Relaxed structures from a DFT study of a Ge vacancy near the interface of SiO2 on Si0.5Ge0.5(001) strained to Si

They can include metastable forms and reference structures, such as a clean host or a free molecule. Learned potentials proposed many of the starting structures, and made any amorphous part.

A periodic cell (Ge43H6O69Si89, charge -4), relaxed in HSE06:
207
Lattice="10.8886 0 0 0 10.8886 0 0.5626 0.159 30.5215" pbc="T T T"
O 2.868 8.151 0.149
O 8.374 2.661 0.276
Si 1.705 7.076 0.639
Si 4.417 4.154 0.673
Si 3.939 9.306 0.675
Si 1.336 1.233 0.753
Si 7.283 1.537 0.811
Si 7.521 7.354 0.802
Si 9.16 9.107 0.787
Si 9.437 3.773 0.889
Si 2.818 5.393 1.911
Si 8.313 5.493 2.04
Ge 0.145 8.219 2.013
Ge 5.631 8.22 1.986
Ge 5.719 2.792 2.095
Si 2.806 10.856 2.052
Ge 0.102 2.615 2.216
Si 8.28 10.812 2.156
Ge 4.212 1.379 3.411
Si 1.541 4.077 3.434
Ge 4.213 6.763 3.361
Si 7.023 4.16 3.521
Ge 9.71 6.783 3.484
Si 1.491 9.539 3.488
Si 6.882 9.551 3.534
Ge 9.61 1.256 3.613
Si 2.891 2.768 4.842
Si 2.874 8.168 4.8
Si 8.315 2.761 4.909
Ge 0.19 5.392 4.905
Ge 5.566 5.436 4.893
Si 8.296 8.182 4.85
Ge 5.538 10.905 4.931
Ge 0.137 10.796 4.987
Ge 1.546 1.382 6.272
Ge 6.963 1.407 6.328
Si 4.195 4.087 6.297
Si 9.662 4.065 6.305
Ge 1.58 6.816 6.289
Ge 6.974 6.825 6.308
Si 4.158 9.502 6.27
Si 9.599 9.469 6.334
Ge 0.156 2.737 7.721
Ge 5.61 2.824 7.744
Si 2.913 5.45 7.721
Si 8.31 5.389 7.691
Ge 10.999 8.133 7.719
Ge 5.553 8.212 7.717
Si 8.26 10.827 7.715
Si 2.837 10.852 7.674
Ge 4.182 1.377 9.047
Ge 9.623 1.32 9.105
Si 1.559 4.094 9.09
Si 1.497 9.517 9.082
Si 6.949 4.193 9.191
Ge 4.31 6.732 9.208
Ge 9.545 6.815 9.15
Si 6.985 9.471 9.161
Si 2.934 2.799 10.488
Si 8.303 2.764 10.479
Ge 10.998 5.377 10.465
Si 2.879 8.207 10.457
Ge 10.973 10.78 10.531
Ge 5.537 10.869 10.458
Si 7.949 7.876 10.652
Ge 6.04 5.811 10.833
Si 9.451 9.352 11.746
Ge 1.571 1.358 11.823
Si 4.354 4.197 11.773
Ge 1.537 6.777 11.84
Ge 6.909 1.393 11.876
Si 9.612 4.091 11.924
Si 4.206 9.524 11.905
Ge 5.861 8.053 12.846
Si 8.118 5.568 13.008
Ge 11.076 2.737 13.226
Si 2.971 5.422 13.212
Ge 10.899 8.101 13.177
Si 8.201 10.752 13.159
Ge 5.554 2.835 13.338
Si 2.859 10.873 13.294
Ge 9.609 1.232 14.447
Ge 4.363 6.964 14.467
Si 1.436 9.426 14.509
Si 1.613 4.097 14.594
Si 7.1 4.186 14.617
Ge 9.534 6.691 14.632
Si 6.81 9.466 14.57
Ge 4.175 1.398 14.777
Si 10.918 10.696 15.816
Si 8.357 2.652 15.892
Si 2.826 8.152 15.889
Ge 11.113 5.405 16.004
Ge 5.817 5.706 15.993
Si 8.229 8.217 15.979
Ge 5.616 10.868 16.128
Si 3.021 2.999 16.16
O 1.056 0.797 16.632
Si 10.079 3.604 17.146
Si 4.245 4.618 17.261
Si 1.842 6.563 17.305
Si 3.97 9.588 17.317
Si 9.392 9.717 17.274
Si 7.322 1.152 17.353
Si 0.795 2.012 17.654
O 2.29 2.644 17.655
Ge 6.928 7.158 17.7
O 3.083 5.632 17.867
O 8.409 10.91 17.882
H 3.075 10.499 18.087
H 9.666 3.982 18.517
O 5.042 3.991 18.563
O 9.981 8.934 18.622
O 6.835 2.004 18.69
O 1.119 7.18 18.656
Si 5.344 8.526 18.829
O 11.232 1.315 19.064
Si 6.334 3.405 19.305
Si 10.643 7.652 19.347
O 7.559 4.468 19.44
O 9.604 6.402 19.464
Si 8.008 6.038 19.589
O 5.939 9.815 19.724
O 4.773 7.527 20.043
Si 10.913 1.268 20.615
O 5.826 3.109 20.816
O 11.062 8.145 20.853
O 9.325 1.193 20.999
O 7.761 6.335 21.216
Si 5.64 10.396 21.188
O 0.683 10.793 21.221
O 4.649 0.781 21.272
O 0.633 2.602 21.276
O 3.247 2.951 21.519
Si 4.594 7.678 21.629
Si 4.723 2.342 21.679
Si 10.923 9.43 21.799
O 7.029 10.894 21.841
O 1.605 4.962 21.941
O 3.075 7.265 22.018
Si 8.59 0.234 22.077
Si 1.789 3.341 22.095
O 4.934 9.21 22.059
O 9.342 9.692 22.072
O 5.557 6.709 22.496
Si 7.054 6.128 22.643
Si 2.351 6.081 22.83
O 7.003 4.572 23.128
O 5.228 2.537 23.217
O 0.758 9.155 23.217
O 8.754 0.893 23.544
O 1.574 2.844 23.619
O 3.483 5.254 23.641
O 1.354 6.711 23.932
O 7.771 6.951 23.857
Si 6.219 3.498 24.054
H 2.034 3.279 24.339
Si 0.682 8.094 24.418
O 10.054 7.779 24.803
O 7.229 2.552 24.888
Si 8.115 1.203 24.979
O 5.352 4.324 25.149
Si 3.952 5.112 25.163
Si 8.612 7.23 25.205
O 7.209 10.821 25.46
O 1.422 8.694 25.705
O 2.773 4.228 25.849
O 4.105 6.565 25.83
O 9.353 1.477 25.983
O 8.768 5.838 26.032
O 7.957 8.375 26.159
O 5.45 8.842 26.237
Si 6.895 9.568 26.448
H 2.876 10.624 26.418
O 0.8 2.686 26.681
Si 4.567 7.66 26.929
Si 2.161 9.448 26.927
Si 10.184 2.238 27.135
Si 2.07 3.569 27.149
O 9.393 3.621 27.468
Si 9.013 5.202 27.505
O 3.247 8.38 27.527
O 3.173 2.631 27.85
O 5.342 4.16 27.924
O 6.924 10.179 27.948
O 5.432 6.838 28.028
O 1.071 9.933 28.015
O 1.644 4.764 28.126
O 10.233 6.03 28.196
O 10.354 1.161 28.331
O 5.412 1.458 28.278
O 7.636 5.372 28.321
Si 4.618 2.838 28.55
Si 6.056 5.456 28.62
Si 6.176 0.234 29.045
Si 0.604 5.526 29.106
Si 11.043 10.764 29.073
O 9.949 9.764 29.716
O 1.432 6.709 29.814
O 5.108 10.215 29.845
H 7.792 7.291 29.884
O 7.266 0.924 29.996
O 4.464 3.165 30.114
O 10.889 4.464 30.135
O 5.787 5.387 30.209
O 1.038 0.377 30.303
H 2.524 2.315 30.33

A periodic cell (Ge43H6O69Si89, charge -4), relaxed in HSE06:
207
Lattice="10.8886 0 0 0 10.8886 0 0.5626 0.159 30.5215" pbc="T T T"
O 2.871 8.151 0.149
O 8.378 2.656 0.278
Si 1.71 7.074 0.641
Si 4.423 4.154 0.674
Si 3.942 9.306 0.678
Si 1.339 1.234 0.75
Si 7.286 1.534 0.815
Si 7.519 7.349 0.808
Si 9.159 9.101 0.793
Si 9.44 3.771 0.891
Si 2.825 5.392 1.911
Si 8.316 5.489 2.044
Ge 0.148 8.216 2.014
Ge 5.631 8.221 1.994
Si 2.811 10.861 2.05
Ge 5.721 2.789 2.097
Ge 0.11 2.619 2.215
Si 8.282 10.808 2.16
Ge 4.217 1.377 3.418
Si 1.554 4.075 3.434
Ge 4.218 6.758 3.37
Si 7.024 4.157 3.525
Ge 9.712 6.78 3.486
Si 1.497 9.541 3.483
Si 6.884 9.549 3.543
Ge 9.616 1.257 3.608
Si 2.907 2.777 4.85
Si 2.878 8.173 4.8
Si 8.322 2.758 4.909
Ge 0.191 5.384 4.901
Ge 5.568 5.429 4.904
Si 8.29 8.168 4.855
Ge 5.54 10.899 4.943
Ge 0.148 10.802 4.98
Ge 1.555 1.388 6.27
Ge 6.948 1.428 6.331
Si 4.201 4.091 6.327
Si 9.656 4.072 6.306
Ge 1.595 6.799 6.277
Ge 6.974 6.814 6.326
Si 4.168 9.489 6.282
Si 9.603 9.471 6.314
Ge 0.163 2.748 7.713
Si 8.253 5.326 7.715
Si 2.948 5.491 7.745
Ge 5.486 8.125 7.747
Ge 0.143 8.151 7.682
Si 8.27 10.844 7.684
Si 2.857 10.863 7.67
Ge 5.66 2.879 7.79
Ge 4.193 1.407 9.041
Ge 9.622 1.333 9.091
Si 1.591 4.09 9.071
Ge 9.607 6.758 9.055
Si 1.522 9.517 9.07
Si 6.937 9.494 9.074
Si 6.844 4.332 9.338
Ge 4.429 6.56 9.367
Si 8.273 2.794 10.424
Ge 11.033 5.376 10.45
Si 2.903 8.159 10.397
Ge 5.547 10.882 10.446
Si 2.989 2.852 10.508
Si 8.156 8.028 10.461
Ge 11.008 10.812 10.497
Ge 6.583 6.319 11.424
Si 4.51 4.359 11.603
Ge 1.605 1.379 11.795
Ge 1.563 6.777 11.827
Si 9.522 9.408 11.761
Si 4.169 9.533 11.846
Ge 6.914 1.419 11.858
Si 9.648 4.051 11.87
Ge 5.678 8.12 13.01
Si 2.998 5.358 13.131
Si 8.227 5.442 13.12
Si 8.203 10.774 13.136
Ge 11.09 2.721 13.214
Ge 10.934 8.102 13.165
Ge 5.495 2.872 13.255
Si 2.866 10.882 13.279
Ge 9.614 1.231 14.441
Ge 4.265 6.88 14.517
Si 1.446 9.438 14.505
Si 1.63 4.089 14.565
Si 7.029 4.125 14.64
Ge 9.574 6.731 14.646
Si 6.855 9.483 14.578
Ge 4.186 1.411 14.751
Si 10.917 10.695 15.813
Si 8.357 2.641 15.889
Si 2.8 8.155 15.912
Ge 11.124 5.388 15.982
Ge 5.8 5.691 16.011
Si 8.229 8.206 15.997
Ge 5.614 10.872 16.109
Si 3.016 2.988 16.15
O 1.046 0.793 16.642
Si 10.072 3.607 17.137
Si 7.316 1.146 17.349
Si 4.227 4.598 17.273
Si 1.825 6.554 17.314
Si 3.978 9.589 17.312
Si 9.396 9.716 17.276
Si 0.785 2.014 17.656
O 2.28 2.645 17.65
Ge 6.917 7.149 17.707
O 3.065 5.62 17.868
O 8.408 10.907 17.877
H 3.09 10.516 18.071
H 9.657 4 18.501
O 5.02 3.975 18.579
O 9.978 8.93 18.623
O 6.823 1.997 18.682
O 1.102 7.162 18.665
Si 5.338 8.528 18.833
O 11.216 1.325 19.066
Si 6.322 3.393 19.309
O 7.545 4.46 19.434
Si 10.63 7.646 19.356
O 9.589 6.398 19.466
Si 7.996 6.027 19.595
O 5.937 9.812 19.727
O 4.766 7.525 20.041
Si 10.907 1.267 20.619
O 5.828 3.092 20.823
O 11.05 8.14 20.859
O 9.32 1.192 21.004
O 7.75 6.322 21.218
Si 5.637 10.39 21.194
O 0.678 10.787 21.212
O 4.642 0.772 21.276
O 0.634 2.595 21.282
O 3.247 2.947 21.522
Si 4.587 7.671 21.629
Si 4.72 2.333 21.687
Si 10.919 9.428 21.803
O 7.026 10.89 21.843
O 1.602 4.956 21.943
O 3.067 7.26 22.014
Si 8.585 0.234 22.085
Si 1.79 3.337 22.102
O 4.932 9.202 22.06
O 9.339 9.693 22.078
O 5.548 6.699 22.492
Si 7.045 6.119 22.648
Si 2.346 6.078 22.833
O 6.995 4.562 23.13
O 5.226 2.527 23.224
O 0.761 9.156 23.217
O 8.748 0.897 23.548
O 1.579 2.837 23.624
O 3.478 5.253 23.642
O 1.347 6.71 23.93
O 7.761 6.946 23.858
Si 6.213 3.491 24.062
H 2.027 3.278 24.349
Si 0.677 8.094 24.418
O 10.044 7.782 24.786
O 7.225 2.548 24.897
Si 8.113 1.201 24.987
O 5.344 4.321 25.15
Si 3.945 5.11 25.167
Si 8.608 7.227 25.204
O 7.207 10.816 25.46
O 1.412 8.688 25.709
O 2.764 4.225 25.846
O 4.101 6.564 25.829
O 9.352 1.473 25.986
O 8.774 5.835 26.027
O 7.954 8.371 26.158
O 5.448 8.839 26.238
H 2.867 10.618 26.414
Si 6.893 9.564 26.451
O 0.8 2.68 26.685
Si 4.564 7.657 26.932
Si 2.154 9.444 26.93
Si 10.184 2.235 27.141
Si 2.07 3.565 27.153
O 9.393 3.619 27.465
Si 9.017 5.202 27.503
O 3.242 8.377 27.526
O 3.18 2.629 27.845
O 5.348 4.157 27.922
O 6.926 10.176 27.948
O 5.43 6.834 28.027
O 1.065 9.93 28.016
O 1.647 4.761 28.128
O 10.24 6.03 28.189
O 10.35 1.158 28.335
O 5.416 1.455 28.279
O 7.639 5.377 28.313
Si 4.623 2.837 28.55
Si 6.06 5.453 28.62
Si 6.179 0.233 29.049
Si 0.607 5.526 29.108
Si 11.039 10.76 29.079
O 9.946 9.76 29.721
O 1.436 6.707 29.814
O 5.112 10.211 29.845
H 7.789 7.288 29.89
O 7.27 0.921 29.997
O 4.465 3.166 30.112
O 10.885 4.463 30.131
O 5.796 5.383 30.207
O 1.039 0.374 30.304
H 2.522 2.312 30.32

A periodic cell (Ge43H6O69Si89, charge +2), relaxed in HSE06:
207
Lattice="10.8886 0 0 0 10.8886 0 0.5626 0.159 30.5215" pbc="T T T"
O 2.846 8.161 0.173
O 8.352 2.68 0.288
Si 4.383 4.157 0.629
Si 1.674 7.084 0.594
Si 3.912 9.327 0.644
Si 1.289 1.233 0.726
Si 7.261 1.546 0.771
Si 7.472 7.359 0.805
Si 9.118 9.115 0.764
Si 9.424 3.79 0.86
Si 2.784 5.403 1.877
Si 8.287 5.497 2.026
Ge 0.115 8.232 1.973
Ge 5.586 8.244 1.982
Si 2.774 10.871 2.029
Ge 5.694 2.803 2.057
Si 8.25 10.83 2.137
Ge 0.075 2.629 2.203
Ge 4.15 6.78 3.334
Ge 4.188 1.398 3.363
Si 1.517 4.091 3.4
Ge 9.689 6.802 3.442
Si 6.989 4.159 3.49
Si 1.452 9.552 3.452
Si 6.852 9.573 3.508
Ge 9.58 1.271 3.59
Si 2.862 2.773 4.796
Ge 5.523 5.45 4.828
Si 2.812 8.18 4.787
Si 8.28 8.204 4.802
Ge 5.492 0.033 4.892
Si 8.284 2.775 4.894
Ge 0.148 5.397 4.855
Ge 0.105 10.806 4.952
Ge 1.518 1.39 6.223
Si 4.163 4.114 6.232
Ge 6.94 6.835 6.217
Si 4.113 9.526 6.223
Ge 6.931 1.4 6.296
Si 9.648 4.083 6.27
Ge 1.477 6.831 6.278
Si 9.558 9.492 6.298
Si 2.822 5.418 7.642
Si 8.285 5.442 7.614
Ge 5.559 8.243 7.618
Si 2.793 10.857 7.628
Ge 11.021 2.744 7.67
Ge 5.523 2.815 7.681
Ge 10.913 8.178 7.734
Si 8.254 10.849 7.692
Ge 4.123 1.386 9.004
Ge 4.171 6.861 9.03
Ge 9.62 1.339 9.07
Si 1.505 4.099 9.056
Si 7.046 4.1 9.057
Si 1.476 9.523 9.051
Si 6.882 9.543 9.107
Ge 9.456 6.789 9.188
Ge 5.503 5.341 10.343
Ge 5.506 0.057 10.43
Si 2.842 2.756 10.439
Si 8.297 2.728 10.487
Ge 11.011 5.426 10.455
Si 2.834 8.226 10.456
Ge 10.976 10.804 10.475
Si 7.984 8.123 10.649
Ge 1.554 1.312 11.832
Si 9.672 4.06 11.838
Ge 1.545 6.786 11.848
Si 9.529 9.438 11.835
Si 4.224 9.541 11.82
Ge 6.906 1.388 11.886
Si 4.224 4.056 11.883
Ge 5.929 8.116 12.815
Si 2.947 5.431 13.23
Ge 10.967 8.13 13.202
Si 8.248 10.82 13.182
Ge 11.105 2.721 13.296
Si 2.907 10.855 13.324
Ge 5.569 2.776 13.377
Si 8.474 5.275 13.421
Ge 4.471 6.85 14.431
Ge 9.64 1.242 14.512
Si 1.499 9.43 14.546
Si 1.651 4.08 14.636
Si 6.959 9.456 14.571
Ge 4.189 1.366 14.821
Si 7.002 4.121 14.772
Ge 9.672 6.804 14.765
Si 2.94 8.127 15.829
Si 10.979 10.706 15.869
Si 8.42 2.647 15.963
Ge 11.172 5.359 16.062
Ge 5.859 5.746 16.103
Si 8.267 8.224 16.078
Ge 5.655 10.812 16.1
Si 3.057 2.976 16.225
O 1.101 0.883 16.578
Si 10.114 3.608 17.237
Si 4.263 4.612 17.328
Si 1.89 6.591 17.317
Si 4.024 9.55 17.301
Si 7.331 1.143 17.384
Si 9.455 9.744 17.352
Si 0.832 1.995 17.729
O 2.324 2.649 17.695
Ge 6.989 7.168 17.805
O 3.085 5.625 17.865
H 3.064 10.509 17.908
O 8.437 10.926 17.873
O 6.799 2.008 18.65
O 5.093 4.021 18.583
H 9.685 4.036 18.574
O 1.144 7.277 18.582
O 9.993 8.94 18.66
Si 5.353 8.545 18.895
O 11.229 1.219 19.046
Si 6.366 3.403 19.359
O 7.612 4.452 19.397
O 9.668 6.401 19.439
Si 10.692 7.673 19.402
Si 8.097 5.992 19.671
O 5.928 9.858 19.695
O 4.76 7.527 20.027
Si 10.964 1.248 20.647
O 5.875 3.098 20.84
O 11.132 8.154 20.87
O 9.378 1.19 21.011
O 0.719 2.62 21.154
O 7.824 6.292 21.243
Si 5.668 10.41 21.211
O 0.75 10.783 21.235
O 4.682 0.792 21.268
O 3.298 2.985 21.488
Si 4.599 7.666 21.646
Si 4.747 2.346 21.72
O 7.085 10.879 21.788
O 1.63 4.973 21.922
Si 10.982 9.435 21.855
O 3.084 7.262 22.013
O 4.972 9.197 22.031
Si 8.633 0.23 22.101
Si 1.828 3.356 22.065
O 9.395 9.691 22.064
O 5.589 6.678 22.432
Si 7.073 6.104 22.683
Si 2.367 6.077 22.849
O 7.015 4.551 23.14
O 5.25 2.528 23.242
O 0.799 9.145 23.262
O 8.759 0.889 23.557
O 1.576 2.802 23.554
O 3.509 5.251 23.638
O 1.374 6.703 23.947
O 7.76 6.958 23.869
Si 6.235 3.491 24.096
H 2 3.214 24.311
Si 0.688 8.071 24.46
O 10.05 7.748 24.787
O 7.246 2.546 24.919
Si 8.115 1.187 25
O 5.361 4.328 25.171
Si 3.95 5.101 25.174
Si 8.61 7.223 25.222
O 7.198 10.807 25.454
O 2.768 4.202 25.834
O 1.388 8.658 25.77
O 4.083 6.551 25.853
O 9.345 1.438 26.016
O 8.741 5.823 26.041
O 7.964 8.369 26.175
O 5.447 8.826 26.227
Si 6.888 9.552 26.435
H 2.835 10.629 26.422
O 0.779 2.68 26.673
Si 4.556 7.66 26.93
Si 2.154 9.444 26.952
Si 10.172 2.231 27.142
Si 2.05 3.56 27.128
O 9.378 3.608 27.497
Si 8.984 5.185 27.506
O 3.255 8.394 27.558
O 3.137 2.624 27.868
O 5.308 4.165 27.945
O 6.906 10.167 27.947
O 5.421 6.849 28.048
O 1.629 4.759 28.117
O 1.088 9.925 28.081
O 10.194 6.024 28.219
O 5.397 1.467 28.29
O 10.36 1.178 28.371
O 7.621 5.361 28.355
Si 4.585 2.837 28.538
Si 6.038 5.462 28.609
Si 6.164 0.235 29.012
Si 0.59 5.527 29.071
Si 11.02 10.761 29.075
O 9.905 9.761 29.721
O 1.411 6.718 29.801
H 7.721 7.267 29.905
O 5.1 10.233 29.86
O 7.249 0.908 30.002
O 4.421 3.15 30.126
O 10.916 4.492 30.172
O 5.763 5.395 30.219
H 2.461 2.311 30.292
O 0.95 0.338 30.391

A periodic cell (Ge43H6O69Si89, charge -3, net moment 1 μB), relaxed in HSE06:
207
Lattice="10.8886 0 0 0 10.8886 0 0.5626 0.159 30.5215" pbc="T T T"
O 2.871 8.146 0.145
O 8.368 2.664 0.269
Si 1.705 7.072 0.625
Si 1.33 1.228 0.738
Si 4.413 4.152 0.662
Si 3.938 9.305 0.663
Si 7.28 1.537 0.798
Si 7.512 7.349 0.804
Si 9.154 9.103 0.784
Si 9.435 3.774 0.876
Si 2.816 5.392 1.902
Si 8.314 5.49 2.036
Ge 0.147 8.217 1.998
Ge 5.625 8.225 1.985
Si 2.806 10.857 2.036
Ge 5.714 2.787 2.084
Si 8.279 10.817 2.148
Ge 0.101 2.617 2.2
Ge 4.211 1.371 3.399
Si 1.539 4.072 3.419
Ge 4.211 6.759 3.355
Si 7.018 4.155 3.51
Ge 9.715 6.785 3.471
Si 1.492 9.54 3.471
Si 6.882 9.559 3.527
Ge 9.614 1.261 3.6
Si 2.888 2.76 4.822
Si 2.876 8.173 4.788
Si 8.301 8.188 4.83
Si 8.316 2.762 4.899
Ge 0.182 5.385 4.891
Ge 5.561 5.428 4.883
Ge 5.534 10.9 4.93
Ge 0.145 10.802 4.967
Ge 1.547 1.379 6.265
Ge 6.948 1.422 6.319
Si 4.181 4.076 6.279
Si 9.652 4.071 6.301
Ge 1.585 6.803 6.262
Ge 6.976 6.834 6.275
Si 4.164 9.491 6.271
Si 9.605 9.482 6.31
Ge 0.156 2.748 7.708
Ge 5.617 2.861 7.75
Si 8.257 5.375 7.677
Si 2.925 5.455 7.703
Ge 5.507 8.13 7.717
Ge 0.145 8.155 7.674
Si 2.857 10.858 7.665
Si 8.268 10.851 7.686
Ge 4.182 1.401 9.046
Ge 9.592 1.372 9.096
Si 1.588 4.077 9.071
Ge 9.616 6.766 9.053
Si 1.546 9.492 9.064
Si 6.941 9.491 9.071
Si 6.791 4.367 9.238
Ge 4.473 6.486 9.266
Ge 11.035 5.373 10.442
Si 2.946 8.104 10.411
Ge 5.553 10.88 10.438
Si 2.983 2.847 10.517
Si 8.215 2.849 10.462
Si 8.187 8.051 10.462
Ge 11.018 10.822 10.491
Si 4.495 4.349 11.624
Ge 6.696 6.397 11.55
Ge 1.611 1.369 11.799
Ge 1.57 6.755 11.834
Si 9.547 9.423 11.765
Si 4.186 9.52 11.834
Ge 6.896 1.419 11.871
Si 9.652 4.066 11.879
Ge 5.656 8.118 13.052
Si 8.214 10.78 13.132
Ge 11.088 2.709 13.216
Si 2.99 5.337 13.152
Si 8.278 5.45 13.186
Ge 10.953 8.103 13.166
Ge 5.492 2.874 13.274
Si 2.88 10.869 13.28
Ge 9.616 1.227 14.45
Ge 4.261 6.848 14.541
Si 1.462 9.433 14.51
Si 1.627 4.068 14.582
Si 6.886 9.476 14.581
Si 7.032 4.125 14.66
Ge 9.617 6.746 14.686
Ge 4.191 1.402 14.761
Si 10.93 10.693 15.815
Si 8.367 2.64 15.899
Si 2.808 8.148 15.92
Ge 11.142 5.374 16.006
Ge 5.809 5.686 16.038
Si 8.248 8.207 16.016
Ge 5.628 10.859 16.103
Si 3.019 2.974 16.166
O 1.058 0.809 16.618
Si 10.078 3.6 17.156
Si 4.233 4.586 17.291
Si 1.837 6.55 17.331
Si 3.99 9.585 17.31
Si 9.414 9.72 17.292
Si 7.325 1.142 17.352
Si 0.792 2.003 17.666
O 2.286 2.638 17.665
Ge 6.928 7.15 17.719
O 3.076 5.616 17.877
O 8.42 10.91 17.877
H 3.097 10.525 18.044
H 9.658 3.994 18.517
O 5.023 3.963 18.591
O 9.992 8.929 18.631
O 6.822 1.991 18.675
O 1.111 7.165 18.671
Si 5.345 8.531 18.842
O 11.217 1.286 19.055
Si 6.329 3.384 19.319
O 7.552 4.455 19.421
Si 10.639 7.646 19.37
O 9.597 6.396 19.462
Si 8.008 6.018 19.602
O 5.941 9.818 19.722
O 4.769 7.525 20.037
Si 10.92 1.257 20.617
O 5.848 3.082 20.831
O 11.055 8.137 20.869
O 9.333 1.191 21.003
O 0.657 2.597 21.243
O 7.756 6.31 21.217
Si 5.644 10.392 21.196
O 0.691 10.782 21.218
O 4.648 0.771 21.276
O 3.262 2.955 21.511
Si 4.591 7.669 21.629
Si 4.729 2.331 21.693
Si 10.927 9.428 21.816
O 7.036 10.891 21.834
O 1.609 4.957 21.931
O 3.071 7.26 22.009
Si 8.594 0.237 22.087
Si 1.8 3.338 22.085
O 4.943 9.198 22.055
O 9.347 9.695 22.081
O 5.554 6.693 22.483
Si 7.048 6.112 22.651
Si 2.35 6.076 22.828
O 6.997 4.557 23.132
O 5.229 2.523 23.228
O 0.765 9.153 23.229
O 8.749 0.904 23.547
O 1.576 2.828 23.6
O 3.483 5.252 23.636
O 1.351 6.705 23.925
O 7.765 6.944 23.853
Si 6.215 3.489 24.068
H 2.021 3.262 24.332
Si 0.68 8.084 24.424
O 10.047 7.769 24.79
O 7.225 2.547 24.905
Si 8.111 1.198 24.988
O 5.345 4.321 25.152
Si 3.943 5.107 25.163
Si 8.608 7.221 25.203
O 7.205 10.81 25.45
O 1.412 8.674 25.718
O 2.761 4.219 25.836
O 4.094 6.56 25.831
O 9.348 1.462 25.993
O 8.762 5.828 26.026
O 7.953 8.367 26.155
O 5.446 8.834 26.231
Si 6.891 9.559 26.441
H 2.862 10.616 26.412
O 0.795 2.676 26.678
Si 4.563 7.655 26.928
Si 2.155 9.439 26.931
Si 10.181 2.231 27.139
Si 2.065 3.561 27.141
O 9.391 3.614 27.469
Si 9.01 5.196 27.5
O 3.247 8.378 27.532
O 3.172 2.627 27.842
O 5.342 4.156 27.923
O 6.923 10.175 27.94
O 5.431 6.834 28.026
O 1.068 9.925 28.022
O 1.644 4.758 28.119
O 10.232 6.028 28.187
O 10.354 1.159 28.34
O 5.411 1.456 28.277
O 7.637 5.37 28.321
Si 4.615 2.835 28.544
Si 6.056 5.452 28.615
Si 6.176 0.231 29.036
Si 0.604 5.524 29.093
Si 11.035 10.755 29.074
O 9.937 9.755 29.715
O 1.433 6.706 29.805
O 5.111 10.21 29.839
H 7.783 7.282 29.889
O 7.267 0.916 29.991
O 4.452 3.163 30.11
O 10.89 4.467 30.13
O 5.788 5.383 30.206
O 1.021 0.356 30.32
H 2.508 2.301 30.3
